Calculated properties

Y2CrCo2Al [C2/m]
functional: DFT (PBEsol)
average distance from Cr to its 12 nearest neighbors: 2.802 Å
average distance from Co to its 12 nearest neighbors: 2.796 Å